First-principles data

Calculations on an As dopant on an O site (As_{O}) in rock salt magnesium oxide (q = -1, n_def = 1 × 10²⁰ cm⁻³, no scattering by free carriers) with r2SCAN + T-matrix and Boltzmann transport (remark: this method missed its lab check on dopants that give free carriers; the defect's scattering is probably a little low) yield a lattice thermal conductivity κL at 300 K including only the force-constant perturbation of the defect of 36.3 W/(m K). Calculations on a F dopant on an As site (F_{As}) in zinc blende gallium arsenide (space group No. 216) (neutral, off-site F, vacancy–interstitial-like, defect concentration 1×10²⁰ cm⁻³) with PBEsol (partly with r2SCAN force constants) + T-matrix and Boltzmann transport (remark: the same calculation in r2SCAN missed its lab check) yield a LTC at 300 K with a 20 nm boundary MFP of 4.24 W/(m K), a LTC at 300 K with a 100 nm boundary MFP of 7.11 W/(m K) and a LTC at 300 K with a 1000 nm boundary MFP of 11.2 W/(m K). Calculations on a Sc dopant on an Al site (Sc_{Al}) in alpha-alumina (space group No. 167) (direction-averaged value for charge-neutral defects) with HSE06 (partly with r2SCAN force constants) + T-matrix and Boltzmann transport (remark: the same calculation in r2SCAN missed its lab check) yield a lattice thermal conductivity at 300 K for a defect concentration of 1 × 10¹⁷ cm⁻³ of 37.3 W/(m K), a 300 K lattice thermal conductivity at a defect density of 1E18 cm-3 of 37.3 W/(m K), a kL (300 K, defect conc. 1e19 cm⁻³) of 36.8 W/(m K), a κph (T = 300 K, N_def = 1 × 10²⁰ cm⁻³) of 33.1 W/(m K) and a κ_lat(300 K) at a defect concentration of 1×10²¹ cm⁻³ of 22.3 W/(m K). With HSE06 (partly with r2SCAN force constants) + T-matrix and Boltzmann transport, we obtain for interstitial C in diamond cubic Si (space group Fd-3m) (charge +1, 1 unpaired electron, no free-carrier scattering, 1e20 defects/cm³) (remark: the same calculation in r2SCAN missed its lab check on dopants that give free carriers; leaves out scattering by the defect's spin or reorientation; from a small supercell, whose images affect the defect strongly) a lattice thermal conductivity κL at 300 K with the defect modeled as a massless force-constant perturbation of 82.2 W/(m K). Calculations on an O dopant on an As site (O_{As}) in cubic boron arsenide (space group No. 216) (charge state +1, off-center O, free-carrier scattering neglected) with r2SCAN + T-matrix and Boltzmann transport (remark: this method missed its lab check on dopants that give free carriers) yield a lattice thermal conductivity at 300 K for a defect concentration of 1 × 10¹⁷ cm⁻³ of 1400 W/(m K), a 300 K lattice thermal conductivity at a defect density of 1E18 cm-3 of 1070 W/(m K), a kL (300 K, defect conc. 1e19 cm⁻³) of 380 W/(m K) and a κph (T = 300 K, N_def = 1 × 10²⁰ cm⁻³) of 101 W/(m K). With r2SCAN + T-matrix and Boltzmann transport, we obtain for a Nb dopant on a Si site (Nb_{Si}) in 4H-silicon carbide (defects of charge +1 on quasi-cubic Si sites of the 4H lattice, mean over crystal directions, ignoring scattering by free carriers) (remark: this method missed its lab check on dopants that give free carriers; the defect's scattering is probably a little low) a lattice thermal conductivity at 300 K for a defect concentration of 1 × 10¹⁷ cm⁻³ of 426 W/(m K), a 300 K lattice thermal conductivity at a defect density of 1E18 cm-3 of 403 W/(m K), a kL (300 K, defect conc. 1e19 cm⁻³) of 315 W/(m K) and a κph (T = 300 K, N_def = 1 × 10²⁰ cm⁻³) of 171 W/(m K). Calculations on an As dopant on an O site (As_{O}) in wurtzite beryllium oxide (space group No. 186) (-1 charge state, 1 × 10²⁰ defects per cm³, excluding scattering by free carriers, isotropic average) with HSE06 (partly with r2SCAN force constants) + T-matrix and Boltzmann transport (remark: the same calculation in r2SCAN missed its lab check on dopants that give free carriers; the change in the bonds probably reaches beyond the atoms calculated) yield a lattice thermal conductivity at 300 K with defect scattering from the mass difference only of 193 W/(m K). Calculations on a Na dopant on a Ga site (Na_{Ga}) in corundum-type gallium oxide (q = -2, without phonon-carrier scattering, orientational average) with HSE06 (partly with r2SCAN force constants) + T-matrix and Boltzmann transport (remark: the same calculation in r2SCAN missed its lab check on dopants that give free carriers; the defect's scattering is probably a little low) yield a lattice thermal conductivity at 300 K for a defect concentration of 1 × 10¹⁷ cm⁻³ of 14.7 W/(m K), a 300 K lattice thermal conductivity at a defect density of 1E18 cm-3 of 14.7 W/(m K), a kL (300 K, defect conc. 1e19 cm⁻³) of 14.6 W/(m K), a κph (T = 300 K, N_def = 1 × 10²⁰ cm⁻³) of 13.7 W/(m K) and a κ_lat(300 K) at a defect concentration of 1×10²¹ cm⁻³ of 9.68 W/(m K). Calculations on a Ge dopant on a Zn site (Ge_{Zn}) in rhombohedral indium gallium zinc oxide (ZnInGaO₄) (space group No. 160) (ordered host, defect charge +2, defect density 1E20/cm³, carrier scattering of phonons omitted, direction-averaged) with HSE06 (partly with r2SCAN force constants) + T-matrix and Boltzmann transport (remark: the same calculation in r2SCAN missed its lab check on dopants that give free carriers; the defect's scattering is probably a little low; the real, disordered material conducts heat much less well) yield a lattice thermal conductivity κL at 300 K including only the force-constant perturbation of the defect of 20.9 W/(m K). Calculations on a Cl dopant on a N site (Cl_{N}) in c-boron nitride (net charge: +1, unpaired electrons: 1, free-carrier scattering omitted) with r2SCAN + T-matrix and Boltzmann transport (remark: this method missed its lab check on dopants that give free carriers; the defect's scattering is probably a little low; leaves out scattering by the defect's spin or reorientation) yield a lattice thermal conductivity at 300 K for a defect concentration of 1 × 10¹⁷ cm⁻³ of 812 W/(m K), a 300 K lattice thermal conductivity at a defect density of 1E18 cm-3 of 795 W/(m K), a kL (300 K, defect conc. 1e19 cm⁻³) of 682 W/(m K), a κph (T = 300 K, N_def = 1 × 10²⁰ cm⁻³) of 400 W/(m K) and a κ_lat(300 K) at a defect concentration of 1×10²¹ cm⁻³ of 171 W/(m K). Calculations on B on the Zn site in B4 ZnO (charge +1, no free-carrier scattering, 1e20 defects/cm³) with HSE06 (partly with r2SCAN force constants) + T-matrix and Boltzmann transport (remark: the same calculation in r2SCAN missed its lab check on dopants that give free carriers; the defect's scattering is probably a little low) yield a κ_lat perpendicular to c at 300 K of 39.6 W/(m K) and a lattice thermal conductivity along the c axis at 300 K of 41.2 W/(m K). Calculations on O on Ge's site in diamond-cubic Ge (space group Fd-3m) (neutral, O relaxed off the site) with r2SCAN + T-matrix and Boltzmann transport (remark: this method missed its lab check; rough, as an atom is too loosely held to be harmonic; sensitive to a small gap between the defect's levels) yield a lattice thermal conductivity at 300 K for a defect concentration of 1 × 10¹⁷ cm⁻³ of 60.1 W/(m K), a 300 K lattice thermal conductivity at a defect density of 1E18 cm-3 of 58.1 W/(m K), a kL (300 K, defect conc. 1e19 cm⁻³) of 46.7 W/(m K) and a κph (T = 300 K, N_def = 1 × 10²⁰ cm⁻³) of 22.9 W/(m K).